When Sb2Te3 (R-3m) is measured, the formation enthalpy is -56.49 kJ/mol (273 K, metal solution calorimetry).
Task: estimate the PET-OMAD-S+D3(BJ) (machine-learned potential) result for Sb2Te3 (P-3m1).
Answer: E$_{form}$ -0.1 eV per atom